First-principles data

decomposition of surface-bound BF2 to surface-bound BF and F on Mo(321) with 23.4 coadsorbed B atoms per nm², surface cell area 1.11 nm² by RPBE//rev-vdW-DF2 (remark: the surface itself rearranges; the layer rearranges into a lower form than its reference; the layer has a lower arrangement that the search missed; the barrier may be too high, as the path starts above the reactants' lowest state) → reverse reaction barrier with respect to separately adsorbed products 0.74 eV